Compound, Symmetry, System, Method, Remark, Result
amorphous InGaZnO4 of low density (5.53 g/cm³), -, "In atom (with a share of the trapped electrons; neighbours O at 2.08, 2.09 and 2.18 Å; nearest metal Ga at 2.60 Å; 2.91 Å from the defect) at interstitial H (charge -1; as a hydroxyl; nearest metals Zn at 2.3 Å, In at 2.6 Å, Zn at 2.9 Å, In at 2.9 Å and Ga at 2.9 Å)", LAK ΔSCF on r2SCAN geometries, "not checked against measurements; a learned potential made the glass; metals trap two of the electrons, and in HSE06 such forms are almost never as stable as charge +1; without the cell's charged background, about 0.2 eV higher per unit of positive charge", indium 3d core-level binding energy minus its mean value in the film without defects -0.29 eV
perovskite CdHfO3, -, "stress-free, space group R3c", r2SCAN+rVV10, not checked against measurements, average distance from Cd to its bonded neighbors 2.302 Å; shortest Cd bond length 2.215 Å; Cd effective coordination number 5.1; Δr_max(Cd) from the ideal site 0.46 Å; average distance from Hf to its bonded neighbors 2.083 Å; shortest Hf bond length 2.051 Å
pristine Mo(110), -, "ordered monolayer of the amine C6H7N (R-NH2 → RNH2*, R = phenyl), 4.77 molecules per nm², 2 per cell", r2SCAN+rVV10 on rev-vdW-DF2 geometries, this kind of calculation missed its lab check; such changes were mostly too negative, work function difference (coated minus uncoated) -2.33 eV
Al(EtCp)(CH3)2 adsorbed on Al-terminated RuAl(100), -, -, rev-vdW-DF2, -, ΔZPE_ads -0.06 eV; Bader charge on the adsorbate (net) -1.67 e; adsorption-induced work function shift Δφ for a surface area of 1.61 nm² per adsorbate 0.04 eV; wavenumber of the stiffest harmonic adsorbate mode 3056 1/cm
gaseous TiF(OH), -, name: fluoro(hydroxo)titanium, B2GP-PLYP-D3(BJ)//ωB97X-D3(BJ), "the singlet is spin-contaminated, so the true gap is probably about twice this", singlet energy relative to the triplet (without ZPE) 0.39 eV
isolated neutral Kr–Xe atom pair, -, "lowest electronic state found, the interaction energy over the bare nuclei's repulsion", scalar-relativistic r2SCAN, this method missed its lab check on noble gases' repulsion below 80 eV, screening function at an interatomic distance of 0.3 Å 0.121; screening function at an interatomic distance of 0.35 Å 0.0965; screening function at an interatomic distance of 0.4 Å 0.0761; screening function at an interatomic distance of 0.45 Å 0.0608; screening function at an interatomic distance of 0.5 Å 0.0498; screening function at an interatomic distance of 0.6 Å 0.0348
tetragonal (P42/nmc) ZrO2 with Al on 12.5% of the cation sites and Mo on 6.25% of the cation sites, -, "stress-free, one quasi-random Zr26Al4Mo2O64 cell", r2SCAN+rVV10, "the tetragonal cell is distorted, and is tetragonal only on average", crystal density 5.771 g/cm3; effective polar phonon frequency ω_eff 272 1/cm
gas-phase reaction SnH3(OiPr) → SnH4 + Me2CO, -, -, transition-state theory on CCSD(T)//PBE0-D3(BJ), not checked against measurements, log10 k_uni (s⁻¹) in the high-pressure limit at 200 °C -10.7; log10 k_uni (s⁻¹) in the high-pressure limit at 300 °C -6.6; log10 k_uni (s⁻¹) in the high-pressure limit at 400 °C -3.6
"4H-SiC(0001), with one OH on each top Si atom", -, "reaction Mo(CO)6 → Mo(CO)5* + CO, 0.98 nm² cell, gas at 10 Pa", transition-state theory on r2SCAN+rVV10, not checked against measurements; on the hexagonally stacked one of this polytype's two terraces, E_A (Arrhenius) for volatile product desorption at 250 °C 0.08 eV; log10 of the pre-exponential of the product desorption step in s⁻¹ at 250 °C 13.8; decadic logarithm of the rate constant for release of the gaseous product from the surface in s⁻¹ at 250 °C 13.0
platinum cluster (n = 6) on a bare WC(0001) substrate with an tungsten-terminated surface, -, lowest flat-lying form, r2SCAN+rVV10, -, "min. d(Pt–Pt), intracluster 2.81 Å; minimum distance to surface W atoms 2.54 Å; q_B(cluster) -3.94 e; Hirshfeld-partitioned net spin moment on the supported cluster 0.0 μ_B; energy to detach the cluster from the support with its shape held frozen (positive if bound) 25.29 eV"
freestanding polar orthorhombic (Pmn2_1) HfO2 (011) slab with 5 cation layers, -, "indexed on a 3.4 × 5.1 × 3.8 Å cell, in-plane lattice relaxed, with areas as cut, bare, faces named by its polarization as cut", r2SCAN+rVV10, "not checked against measurements; the film left that phase as it relaxed, and what it became depends on the search", mean bond length of oxygen with 2 cation neighbours on the positively polarised face 1.97 Å; mean Bader charge of 2-coordinate oxygen at the positively polarised face -1.21 e; mean bond length of oxygen with 3 cation neighbours on the positively polarised face 2.12 Å; mean Bader charge of 3-coordinate oxygen at the positively polarised face -1.32 e; mean bond length of oxygen with 4 cation neighbours on the positively polarised face 2.17 Å; mean Bader charge of 4-coordinate oxygen at the positively polarised face -1.35 e
wurtzite Ga0.75Sc0.25N with In on 8.33% of the cation sites, -, "stress-free, one quasi-random Ga32Sc12In4N48 cell", HSE06 on r2SCAN+rVV10 geometries, this method missed its lab check, calculated E_gap (counting any defect levels) 3.33 eV
full-Heusler SnPt2Sc, -, r2SCAN structure, PBEsol + Boltzmann transport with a constant mean free path, not checked against measurements; the lattice has imaginary phonons at 295 K in one or more functionals, "relative resistivity change in a transverse magnetic field (orbital effect, averaged over three axes, B times mean free path of 100 T nm) 1.6 %; relative resistivity change in a transverse magnetic field (orbital effect, averaged over three axes, B times mean free path of 1000 T nm) 46 %; orbital LMR at B × MFP = 100 T nm (mean of three axes) 0.93 %; orbital LMR at B × MFP = 1000 T nm (mean of three axes) 20 %"
theta-alumina, "C2/m, no. 12", "N-on-O substitution, charge 0, spin 1/2, on the O site with 3 Al at a mean 1.79 Å, about Cs symmetry, nucleus: O with 3 Al at 1.76 to 1.88 Å, 2.9 Å from the atom with the most spin", PBEsol on HSE06 geometries, -, a_iso(¹⁷O) -2.05 MHz; anisotropic part b of the ¹⁷O hyperfine interaction (A∥ = a_iso + 2b) -4.69 MHz; ¹⁷O quadrupole coupling constant 3.39 MHz; net unpaired spin inside the atomic Voronoi polyhedron 0.028 electrons
cubic magnesium oxide, "Fm-3m, no. 225", "Hg-on-Mg substitution, in its lowest form at each charge", DD-r2SCAN, not checked against measurements, "V_rel (q = 0) 12.0 Å³; dE_f/dε for biaxial strain in the (001) plane, tension positive, q = 0 -189 meV/%; dE_f/dε (uniaxial stress ∥ [110], tensile ε > 0, q = 0) -89 meV/%"
"Cu native-oxide surrogate, Cu2O(100) with 5.6 bridging OH per square nanometer", -, "reaction O-H* + Ta(NMe2)5 → O-Ta(NMe2)4* + HNMe2 (Ta(NMe2)5 = pentakis(dimethylamido)tantalum), 1.43 nm² cell", optB88-vdW//r2SCAN+rVV10, not checked against measurements, reaction energy from the separated reactants to the adsorbed products -1.99 eV; ΔE_rxn (separated reactants → separated products) -1.07 eV; net reaction energy with reactants and products at infinite separation and the surface annealed -1.64 eV; product desorption energy 0.92 eV
dissociative electron attachment to gas-phase HOBr yielding H⁻ and BrO, -, -, r2SCAN-D4//ωB97X-D3(BJ), not checked against measurements, minimum energy thermochemically required for the reaction at 0 K 3.19 eV
CO on CoSi2(110) with mixed Co/Si termination, -, 1.21 nm² cell, harmonic free energies on rev-vdW-DF2, "not checked against measurements; rough, and ignores reactions", equilibrium areal density of the adsorbate at 200 °C and a CO pressure of 10 Pa 4.9 per nm²; equilibrium areal density of the adsorbate at 300 °C and a CO pressure of 10 Pa 4.9 per nm²; equilibrium areal density of the adsorbate at 400 °C and a CO pressure of 10 Pa 4.9 per nm²
"AlN(10-10), with one OH on each top Al and one H on each top N, after adsorbing 6.5 HCl per nm²", -, "reaction HCl(g) → HCl(surface, split or whole), 0.93 nm² cell", RPBE//r2SCAN+rVV10, "not checked against measurements; a rebuilt layer, which a real surface needn't reach; the starting surface has a lower form", "integral reaction energy at this coverage, averaged from zero coverage -0.85 eV; average ΔE of reaction over the coverage range from 4.3 per nm² to the present coverage -1.22 eV"
Sb atom dissolved interstitially in amorphous Al2O3, -, "charge +4, mean over cells' lowest sites", DFT (r2SCAN), a learned potential made the glass; charge or spin leaves the guest in some cells; an electronic state is unsure, net atomic charge of Sb from Bader analysis 2.33 e; net spin magnetization 1 μ_B
platinum in place of an tungsten atom in amorphous WN, -, mean over sites, PBEsol on r2SCAN geometries, not checked against measurements; a learned potential made the glass; some hops differ from the host atom's; some hops don't start from their lowest state; sites were chosen for an easy hop of the host's atom, E_bind to an adjacent W vacancy (> 0 for attraction) -0.02 eV
zircon-type ZrSiO4, -, "H interstitial defect, charge +1, atom: Si with 4 O at 1.60 to 1.71 Å, 2.2 Å from the defect", PBEsol ΔSCF on r2SCAN geometries, such values missed their lab check; the frozen core may make Si's shifts 10 to 20% too large, ΔBE(Si 2p) vs. defect-free bulk 0.81 eV
the reaction SiClN(CH3)2* → N(CH3)2* + SiCl* on Si-terminated PtSi(011) (axes b < a < c), -, -, rev-vdW-DF2, this method missed its lab check, "E_TS − E_IS, with the adsorbed reactant as initial state 0.55 eV"
pristine Rh(111), -, "C atom (in C4H4S; bonded to H and 2 C, and to Rh of the surface; one of 2 alike) of reacted thiophene (rearranged), coverage 1.01 per nm²", r2SCAN ΔSCF on r2SCAN+rVV10 geometries, "its lab check passed, but had no case like this; other products may be lower", carbon 1s electron binding energy below the Fermi level after calibration against a single experimental peak 284.11 eV